DFT results

| formula | method | net spin moment [μB/atom] |
|---|---|---|
| L12-ordered Fe₃Pd | PBEsol | 2.09 |